aqueous conversion of [WF4(H2O)2] (octahedral, triplet) to [WF4(H2O)2] (octahedral, singlet) | PBE0-D3(BJ)/SMD//B3LYP-D4 with no outer waters (remark: not checked against measurements) | standard Gibbs energy change at 25 °C: 73.1 kJ/mol
aqueous conversion of [Bi(HSO4)(H2O)7]²⁺ (dodecahedral, singlet, ligand bound by 1 sulfuryl O, protonated at sulfuryl O) to [Bi(HSO4)(H2O)6]²⁺ (square antiprismatic, singlet, ligand bound by 2 sulfuryl O, protonated at sulfuryl O), balanced by liquid water; ligand, in any protonation state: sulfate | ωB97M-V/SMD//B3LYP-D4 with no outer waters (remark: not checked against measurements) | standard Gibbs energy change at 25 °C: 6.1 kJ/mol
aqueous conversion of [Ge(C9H6NO)(OH)3] (trigonal bipyramidal, singlet, ligand bound by 1 phenolic O and 1 ring N) to [Ge(C9H6NO)(OH)3(H2O)] (octahedral, singlet, ligand bound by 1 phenolic O and 1 ring N), balanced by liquid water; ligand, in any protonation state: 8-hydroxyquinolinate | LC-ωPBE-D3(BJ)/SMD//B3LYP-D4 with no outer waters (remark: not checked against measurements) | standard Gibbs energy change at 25 °C: 22.0 kJ/mol
the aqueous conversion of [Ru(C2H5O7P2)(OH)(H2O)2] (octahedral, triplet, ligand bound by 1 alcohol O and 2 phosphoryl O, protonated at phosphoryl O ×2) to [Ru(C2H6O7P2)(OH)2(H2O)] (trigonal bipyramidal, singlet, ligand bound by 1 alcohol O and 1 phosphoryl O, protonated at phosphoryl O ×3), balanced by liquid water; ligand, in any protonation state: 1-hydroxyethane-1,1-diphosphonate | ωB97M-V/SMD//B3LYP-D4 with no outer waters (remark: not checked against measurements) | standard Gibbs energy change at 25 °C: 27.9 kJ/mol
aqueous conversion of [Co(NO3)2(H2O)4]⁺ (octahedral, singlet, ligand bound by 2 O) to [Co(NO3)2(H2O)3]⁺ (pentagonal bipyramidal, quintet, ligand bound by 4 O), balanced by liquid water; ligand, in any protonation state: nitrate | r²SCAN-D4/SMD//B3LYP-D4 with no outer waters (remark: not checked against measurements) | standard Gibbs energy change at 25 °C: 13.3 kJ/mol
aqueous conversion of [Hf(C3H6NO3)(OH)3(H2O)] (distorted octahedral, singlet, ligand bound by 1 alcohol O and 1 carboxyl O, protonated at amine N) to [Hf(C3H6NO3)(OH)3(H2O)] (octahedral, singlet, ligand bound by 1 amine N and 1 carboxyl O, protonated at alcohol O), ligand, in any protonation state: L-serinate | r²SCAN-D4/SMD//B3LYP-D4 with no outer waters (remark: not checked against measurements) | standard Gibbs energy change at 25 °C: -12.0 kJ/mol
the aqueous conversion of [Ti(C2H3O2)(H2O)5]²⁺ (pentagonal bipyramidal, doublet, ligand bound by 2 carboxyl O) to [Ti(C2H4O2)(OH)(H2O)4]²⁺ (octahedral, doublet, ligand bound by 1 carboxyl O, protonated at carboxyl O), balanced by liquid water; ligand, in any protonation state: acetate | PBE0-D3(BJ)/SMD//B3LYP-D4 with no outer waters (remark: not checked against measurements) | standard Gibbs energy change at 25 °C: 13.9 kJ/mol
aqueous conversion of [Sc(H3SiO4)2(H2O)4]⁺ (octahedral, singlet, ligand bound by 2 O, protonated at O ×6) to [Sc(H3SiO4)2(H2O)5]⁺ (pentagonal bipyramidal, singlet, ligand bound by 2 O, protonated at O ×6), balanced by liquid water; ligand, in any protonation state: silicate | PBE0-D3(BJ)/SMD//B3LYP-D4 with no outer waters (remark: not checked against measurements) | standard Gibbs energy change at 25 °C: 21.3 kJ/mol
the aqueous conversion of [InBr2(H2O)4]⁺ (octahedral, singlet) to [InBr2(H2O)3]⁺ (trigonal bipyramidal, singlet), balanced by liquid water | PBE0-D3(BJ)/SMD//B3LYP-D4 with no outer waters (remark: not checked against measurements) | standard Gibbs energy change at 25 °C: 13.4 kJ/mol
aqueous conversion of [Zn(C6H8N3O2)(H2O)3]⁺ (octahedral, singlet, ligand bound by 1 amine N, 1 carboxyl O and 1 ring N, protonated at ring N) to [Zn(C6H8N3O2)(H2O)2]⁺ (square pyramidal, singlet, ligand bound by 1 amine N, 1 carboxyl O and 1 ring N, protonated at ring N), balanced by liquid water; ligand, in any protonation state: L-histidinate | ωB97M-V/SMD//B3LYP-D4 with no outer waters (remark: not checked against measurements) | standard Gibbs energy change at 25 °C: 2.7 kJ/mol
aqueous conversion of [Zn(C3H4N2)2(OH)(H2O)2]⁺ (trigonal bipyramidal, singlet, ligand bound by 2 ring N, protonated at ring N ×2) to [Zn(C3H4N2)2(OH)(H2O)]⁺ (tetrahedral, singlet, ligand bound by 2 ring N, protonated at ring N ×2), balanced by liquid water; ligand, in any protonation state: pyrazole | PBE0-D3(BJ)/SMD//B3LYP-D4 with no outer waters (remark: not checked against measurements) | standard Gibbs energy change at 25 °C: -9.1 kJ/mol
aqueous conversion of [Hg(SO4)2(H2O)4]²⁻ (octahedral, singlet, ligand bound by 2 sulfuryl O) to [Hg(SO4)2(H2O)2]²⁻ (seesaw, singlet, ligand bound by 2 sulfuryl O), balanced by liquid water; ligand, in any protonation state: sulfate | LC-ωPBE-D3(BJ)/SMD//B3LYP-D4 with no outer waters (remark: not checked against measurements) | standard Gibbs energy change at 25 °C: -18.0 kJ/mol
aqueous conversion of [Ge(C2O4)2(OH)(H2O)]⁻ (octahedral, singlet, ligand bound by 4 carboxyl O) to [Ge(C2O4)2(OH)]⁻ (trigonal bipyramidal, singlet, ligand bound by 4 carboxyl O), balanced by liquid water; ligand, in any protonation state: oxalate | r²SCAN-D4/SMD//B3LYP-D4 with no outer waters (remark: not checked against measurements) | standard Gibbs energy change at 25 °C: 14.0 kJ/mol
the aqueous conversion of [Ce(C5H7NO4)(H2O)5]⁺ (square antiprismatic, doublet, ligand bound by 1 amine N and 2 carboxyl O) to [Ce(C5H7NO4)(H2O)6]⁺ (tricapped trigonal prismatic, doublet, ligand bound by 1 amine N and 2 carboxyl O), balanced by liquid water; ligand, in any protonation state: L-glutamate | LC-ωPBE-D3(BJ)/SMD//B3LYP-D4 with no outer waters (remark: not checked against measurements) | standard Gibbs energy change at 25 °C: 12.2 kJ/mol
aqueous conversion of [Sn(C2H8NO)2(OH)2]²⁺ (seesaw, singlet, ligand bound by 2 alcohol OH, protonated at amine N ×2 and coordinated alcohol O ×2) to [Sn(C2H7NO)2]²⁺ (seesaw, singlet, ligand bound by 2 alcohol OH and 2 amine N, protonated at coordinated alcohol O ×2), balanced by liquid water; ligand, in any protonation state: ethanolamine | ωB97M-V/SMD//B3LYP-D4 with 12 explicit outer waters and a learned potential's vibrations (remark: not checked against measurements; unsure by about 10 kJ/mol) | standard Gibbs energy change at 25 °C: 17.0 kJ/mol
aqueous conversion of [Ti(C2O4)2(OH)(H2O)]⁻ (distorted octahedral, singlet, ligand bound by 4 carboxyl O) to [Ti(C2O4)2(OH)(H2O)2]⁻ (pentagonal bipyramidal, singlet, ligand bound by 4 carboxyl O), balanced by liquid water; ligand, in any protonation state: oxalate | PBE0-D3(BJ)/SMD//B3LYP-D4 with no outer waters (remark: not checked against measurements) | standard Gibbs energy change at 25 °C: 28.4 kJ/mol
aqueous conversion of [MoO2(C2HO4)(C2H2O4)(C2O4)]⁻ (distorted octahedral, singlet, ligand bound by 4 carboxyl O, protonated at carboxyl O ×3) to [MoO2(C2HO4)3]⁻ (octahedral, singlet, ligand bound by 4 carboxyl O, protonated at carboxyl O ×3), balanced by liquid water; ligand, in any protonation state: oxalate | r²SCAN-D4/SMD//B3LYP-D4 with no outer waters (remark: not checked against measurements) | standard Gibbs energy change at 25 °C: 7.6 kJ/mol
aqueous conversion of [Pd(SO4)2(H2O)2]²⁻ (square planar, singlet, ligand bound by 2 sulfuryl O) to [Pd(SO4)2(H2O)]²⁻ (square planar, singlet, ligand bound by 3 sulfuryl O), balanced by liquid water; ligand, in any protonation state: sulfate | LC-ωPBE-D3(BJ)/SMD//B3LYP-D4 with no outer waters (remark: not checked against measurements) | standard Gibbs energy change at 25 °C: -2.8 kJ/mol
aqueous conversion of [Pb(H3SiO4)(OH)(H2O)2] (seesaw, singlet, ligand bound by 1 O, protonated at O ×3) to [Pb(H2SiO4)(H2O)] (trigonal pyramidal, singlet, ligand bound by 2 O, protonated at O ×2), balanced by liquid water; ligand, in any protonation state: silicate | LC-ωPBE-D3(BJ)/SMD//B3LYP-D4 with no outer waters (remark: not checked against measurements) | standard Gibbs energy change at 25 °C: 7.5 kJ/mol
aqueous conversion of [Hf(C3H2O4)(OH)(H2O)5]⁺ (square antiprismatic, singlet, ligand bound by 2 carboxyl O) to [Hf(C3H2O4)(OH)(H2O)4]⁺ (pentagonal bipyramidal, singlet, ligand bound by 2 carboxyl O), balanced by liquid water; ligand, in any protonation state: malonate | PBE0-D3(BJ)/SMD//B3LYP-D4 with no outer waters (remark: not checked against measurements) | standard Gibbs energy change at 25 °C: -22.1 kJ/mol
aqueous conversion of [NiCl4(H2O)2]⁻ (octahedral, doublet) to [NiCl4(H2O)]⁻ (square pyramidal, doublet), H₂O(l) used to balance the equation | LC-ωPBE-D3(BJ)/SMD//B3LYP-D4 with no outer waters (remark: not checked against measurements) | standard Gibbs energy change at 25 °C: -7.9 kJ/mol
aqueous conversion of [In(C2HO4)(H2O)5]²⁺ (octahedral, singlet, ligand bound by 1 carboxyl O, protonated at carboxyl O) to [In(C2HO4)(H2O)6]²⁺ (pentagonal bipyramidal, singlet, ligand bound by 1 carboxyl O, protonated at carboxyl O), balanced by liquid water; ligand, in any protonation state: oxalate | r²SCAN-D4/SMD//B3LYP-D4 with no outer waters (remark: not checked against measurements) | standard Gibbs energy change at 25 °C: 14.3 kJ/mol
aqueous conversion of [Co(SO4)2(H2O)4]⁻ (octahedral, singlet, ligand bound by 2 sulfuryl O) to [Co(SO4)2(H2O)3]⁻ (octahedral, singlet, ligand bound by 3 sulfuryl O), balanced by liquid water; ligand, in any protonation state: sulfate | r²SCAN-D4/SMD//B3LYP-D4 with no outer waters (remark: not checked against measurements) | standard Gibbs energy change at 25 °C: 6.1 kJ/mol
aqueous conversion of [Au(C2HO4)(H2O)3]²⁺ (square planar, singlet, ligand bound by 1 carboxyl O, protonated at carboxyl O) to [Au(C2HO4)(H2O)2]²⁺ (square planar, singlet, ligand bound by 2 carboxyl O, protonated at carboxyl O), balanced by liquid water; ligand, in any protonation state: oxalate | LC-ωPBE-D3(BJ)/SMD//B3LYP-D4 with no outer waters (remark: not checked against measurements) | standard Gibbs energy change at 25 °C: -7.9 kJ/mol
aqueous conversion of [Y(C2O4)(OH)(H2O)5] (dodecahedral, singlet, ligand bound by 2 carboxyl O) to [Y(C2O4)(OH)(H2O)4] (pentagonal bipyramidal, singlet, ligand bound by 2 carboxyl O), balanced by liquid water; ligand, in any protonation state: oxalate | r²SCAN-D4/SMD//B3LYP-D4 with no outer waters (remark: not checked against measurements) | standard Gibbs energy change at 25 °C: -4.8 kJ/mol
the aqueous conversion of [Ce(C5H7O2)2(H2O)4]⁺ (square antiprismatic, doublet, ligand bound by 4 carbonyl O) to [Ce(C5H7O2)2(H2O)5]⁺ (capped square antiprismatic, doublet, ligand bound by 4 carbonyl O), balanced by liquid water; ligand, in any protonation state: acetylacetonate | PBE0-D3(BJ)/SMD//B3LYP-D4 with no outer waters (remark: not checked against measurements) | standard Gibbs energy change at 25 °C: 7.6 kJ/mol
aqueous conversion of [RuO3(C2H5NO2)(H2O)] (trigonal bipyramidal, triplet, ligand bound by 1 amine N, protonated at carboxyl O) to [RuO2(C2H5NO2)(OH)2] (trigonal bipyramidal, singlet, ligand bound by 1 carboxyl O, protonated at amine N), balanced by liquid water; ligand, in any protonation state: glycinate | PBE0-D3(BJ)/SMD//B3LYP-D4 with no outer waters (remark: not checked against measurements) | standard Gibbs energy change at 25 °C: 10.0 kJ/mol
aqueous conversion of [Y(C4H3O6)(H2O)5] (square antiprismatic, singlet, ligand bound by 1 alcohol O and 2 carboxyl O, protonated at alcohol O) to [Y(C4H3O6)(H2O)5] (dodecahedral, singlet, ligand bound by 1 alcohol O and 2 carboxyl O, protonated at alcohol O), ligand, in any protonation state: L-tartrate | ωB97M-V/SMD//B3LYP-D4 with 12 explicit outer waters and a learned potential's vibrations (remark: not checked against measurements; unsure by about 10 kJ/mol) | standard Gibbs energy change at 25 °C: 2.0 kJ/mol
aqueous conversion of [Nb(C6H4O2)(C6H5O2)(OH)2(H2O)] (distorted octahedral, singlet, ligand bound by 3 phenolic O, protonated at phenolic O) to [NbO(C6H5O2)2(OH)(H2O)] (octahedral, singlet, ligand bound by 2 phenolic O and 1 phenolic OH, protonated at coordinated phenolic O and phenolic O), balanced by liquid water; ligand, in any protonation state: catecholate | ωB97M-V/SMD//B3LYP-D4 with no outer waters (remark: not checked against measurements) | standard Gibbs energy change at 25 °C: 6.6 kJ/mol
aqueous conversion of [Ge(C4H4O5)(OH)3]⁻ (trigonal bipyramidal, singlet, ligand bound by 1 alcohol O and 1 carboxyl O, protonated at carboxyl O) to [Ge(C4H3O5)(OH)2]⁻ (square pyramidal, singlet, ligand bound by 1 alcohol O and 2 carboxyl O), balanced by liquid water; ligand, in any protonation state: L-malate | r²SCAN-D4/SMD//B3LYP-D4 with no outer waters (remark: not checked against measurements) | standard Gibbs energy change at 25 °C: 18.2 kJ/mol
the aqueous conversion of [Y(C6H5O2)(H2O)6]²⁺ (dodecahedral, singlet, ligand bound by 1 phenolic O and 1 phenolic OH, protonated at coordinated phenolic O) to [Y(C6H5O2)(H2O)7]²⁺ (square antiprismatic, singlet, ligand bound by 1 phenolic O, protonated at phenolic O), balanced by liquid water; ligand, in any protonation state: catecholate | LC-ωPBE-D3(BJ)/SMD//B3LYP-D4 with no outer waters (remark: not checked against measurements) | standard Gibbs energy change at 25 °C: 16.4 kJ/mol
aqueous conversion of [Ti(C4H4O6)(H2O)4]⁺ (octahedral, doublet, ligand bound by 1 alcohol O and 1 carboxyl O, protonated at alcohol O and carboxyl O) to [Ti(C4H4O6)(H2O)5]⁺ (pentagonal bipyramidal, doublet, ligand bound by 1 alcohol O and 1 carboxyl O, protonated at alcohol O and carboxyl O), balanced by liquid water; ligand, in any protonation state: L-tartrate | r²SCAN-D4/SMD//B3LYP-D4 with no outer waters (remark: not checked against measurements) | standard Gibbs energy change at 25 °C: 21.9 kJ/mol